DFT results

Crystal, Symmetry, System, Theory, Remark, Surface formation energy [J m⁻²], experimental value
wurtzite GaAs, P63mc, "(11-20) surface, 10.1 Å film", Tersoff (force field), -, 0.9, "GaAs (F-43m): surface energy = 0.87 J/m² ((110) face, fracture energy, fracture experiments)"
Hg2Cd3S3Se2, No. 160, "(11-20) surface, t_film = 6.4 Å", r2SCAN, -, 0.4, -
Ga4Ti2Y, No. 139, "(101) surface, t_film = 8.3 Å", optB88-vdW, doubtful: it includes the strain energy of another functional's geometry, 1.4, -
AlIn2P2Sb, No. 44, "(010) surface, t_film = 10.6 Å", MACE-MPA-0 (machine-learned potential), -, 0.5, -
wurtzite zinc sulfide, No. 186, "(10-10) surface, t_film = 6.7 Å", WC, doubtful: it includes the strain energy of another functional's geometry, 0.5, -
D019 Ti3Sn, P63/mmc, "(0001) surface, 9.4 Å film", LDA, doubtful: it includes the strain energy of another functional's geometry, 1.8, -
delta-titanium nitride, -, "(001) surface, t_film = 8.3 Å", rev-vdW-DF2, doubtful: it includes the strain energy of another functional's geometry, 1.6, -
nisbite (nickel diantimonide), -, "(001) surface, t_film = 5.8 Å", r2SCAN+rVV10, doubtful: it includes the strain energy of another functional's geometry, 1.1, -
RuNi, No. 166, "(11-20) surface, t_film = 5.2 Å", PBE, -, 2.5, -
CoRhAs, No. 62, "(010) surface, t_film = 5.7 Å", PBE, -, 1.5, -
hcp Re, P63/mmc, "(11-20) surface, 8.3 Å film", PBEsol, doubtful: it includes the strain energy of another functional's geometry, 3.8, -
AgSe, No. 216, "(110) surface, t_film = 12.4 Å", PBE, doubtful: it includes the strain energy of another functional's geometry, 0.3, -
CuNa2O2, No. 71, "(010) surface, t_film = 9.1 Å", PET-OMat-S (machine-learned potential), -, 0.5, -
tungsten dinitride (WN2), No. 187, "(11-20) surface, t_film = 5.8 Å", SevenNet-l3i5+D3(BJ) (machine-learned potential), -, 2.9, -
lutetium fluoride (LuF3), No. 164, "(11-20) surface, t_film = 3.9 Å", PBEsol, doubtful: it includes the strain energy of another functional's geometry, 0.2, -
NiCoRuSi6, No. 44, "(100) surface, t_film = 5.7 Å", LDA, doubtful: it includes the strain energy of another functional's geometry, 1.9, -
NaO3Cl, No. 11, "(001) surface, t_film = 18.7 Å", PBE, doubtful: it includes the strain energy of another functional's geometry, 0.0, -
rhombohedral silver antimony telluride, -, "(11-20) surface, t_film = 8.7 Å", r2SCAN, doubtful: it includes the strain energy of another functional's geometry, 0.3, -
CsKSnCl6, F-43m, "(110) surface, 14.9 Å film", PBE, -, 0.1, -
B20 nickel monosilicide, -, "(001) surface, t_film = 8.9 Å", LDA, doubtful: it includes the strain energy of another functional's geometry, 1.2, -
LiNiSSe, P3m1, "(11-20) surface, 5.2 Å film", PBE, doubtful: it includes the strain energy of another functional's geometry, 0.6, -
zinc-blende aluminum arsenide, -, "(110) surface, t_film = 10.1 Å", PBEsol, doubtful: it includes the strain energy of another functional's geometry, 0.8, -
ruthenium arsenide (RuAs), No. 62, "(001) surface, t_film = 9.5 Å", SevenNet-l3i5 (machine-learned potential), -, 1.0, -
fluorite-type PtAl2, Fm-3m, "(110) surface, 8.4 Å film", PBE, -, 1.3, -
chromium vanadate (CrVO4), No. 109, "(110) surface, t_film = 9.1 Å", PBE, -, 0.5, -
orthorhombic palladium monogermanide, -, "(010) surface, t_film = 7.1 Å", PET-OMAD-S (machine-learned potential), -, 1.3, -
ScYAs2, No. 123, "(110) surface, t_film = 5.6 Å", PBEsol, -, 0.7, -
NiAs-type molybdenum mononitride, No. 194, "(10-10) surface, t_film = 5.0 Å", PET-MAD-S 1.6 (machine-learned potential), -, 0.7, -
VTaN2, No. 44, "(100) surface, t_film = 7.1 Å", SevenNet-l3i5 (machine-learned potential), -, 2.5, -
GaAlPSb, P3m1, "(11-20) surface, 8.3 Å film", PBE, -, 0.4, -
molybdenum tetraphosphide (MoP4), No. 15, "(001) surface, t_film = 5.4 Å", PBEsol, -, 1.2, -
NbTaAsP, No. 44, "(010) surface, t_film = 6.8 Å", LDA, doubtful: it includes the strain energy of another functional's geometry, 2.8, -